First-principles data

With r2SCAN meta-GGA, we obtain for Cd2CuGeO4 in No. 8 a cell volume per atom of 14.0 Å³ per atom.
With PET-OMat-S (machine-learned potential), we obtain for Te2MoO9 in No. 123 a Voigt–Reuss–Hill shear modulus of 126.6 GPa, an E_VRH of 299.9 GPa, an elastic stiffness coefficient c11 of 489.1 GPa, an elastic stiffness coefficient c12 of -2.84 GPa, an elastic stiffness coefficient c13 of -7.33 GPa and an elastic stiffness coefficient c33 of 481.1 GPa.
With r2SCAN meta-GGA, we obtain for CsSnClIBr in P4/mmm (-1.2% uniaxial strain along [100]) a direction-averaged hole mass m_h (harmonic mean) of 0.042 m₀ and a uniaxial stress (tension positive) of -0.577 GPa.
Calculations on AuHgSn8 in No. 21 with SevenNet-l3i5 (machine-learned potential) (remark: without LO-TO splitting) yield a maximum zone-center phonon frequency (no LO-TO splitting) of 126 cm^-1.
With DFT (PBEsol), we obtain for RuIr4Co3 in No. 3 ([001], [010] shear strain component = +6.75%) (remark: doubtful) a longest Ir bond length in the first coordination shell of 2.744 Å.
Calculations on Sc3Zn in No. 221 with PET-OMat-S (machine-learned potential) yield a Voigt–Reuss–Hill shear modulus of 30.70 GPa, an E_VRH of 77.80 GPa, an elastic stiffness coefficient c11 of 83.67 GPa, an elastic stiffness coefficient c12 of 41.72 GPa, an elastic stiffness coefficient c44 of 39.62 GPa and a VRH Poisson's ratio of 0.267.
Calculations on tetragonal NbRu (at 6 GPa) with PET-OMat-S (machine-learned potential) (remark: without LO-TO splitting) yield a maximum zone-center phonon frequency (no LO-TO splitting) of 165 cm^-1.
Calculations on Ru4Ge3Si in No. 146 with PET-OMat-S+D3(BJ) (machine-learned potential) (remark: without LO-TO splitting) yield a maximum zone-center phonon frequency (no LO-TO splitting) of 409 cm^-1.